Task: estimate the r2SCAN+rVV10 result for post-perovskite CaPtO3.
Answer: ΔE_f -1.86 eV atom⁻¹

Q: What does HSE06+D3 give for InAsS4 (I-4)?
A: The mean atomic volume is 24.3 Å3/atom.

Task: estimate the RPBE result for the ZrTaC2 (10-14) surface (R-3m, rhombohedral).
Answer: DFT (RPBE) adsorption energy for O* 0.166 eV

Task: estimate the r2SCAN+rVV10 result for NaTl3Se4 (P4/mcc, tetragonal).
Answer: mean atomic volume 26.9 Å3/atom

Task: estimate the r2SCAN+rVV10, against HSE06's band edges result for interstitial Mg in Cu2SiTe3 (Cc).
Answer: donor ionisation energy (E_C − E_D) 0.24 eV and ionization energy of the deepest defect level, measured from the nearer band edge 0.39 eV

Q: What does r2SCAN+rVV10 give for KLuZnTe3 (Cmcm)?
A: The net magnetization is 0.00 μB per atom.

Q: What does r2SCAN+rVV10 give for Hg2CdSe2S (P3m1, trigonal)?
A: The ΔE_f is -0.40 eV atom⁻¹.

Q: What does r2SCAN meta-GGA give for TmVO3 (Pnma)?
A: The crystal density is 8.17 g/cc and the energy relative to competing phases is -27 meV/atom.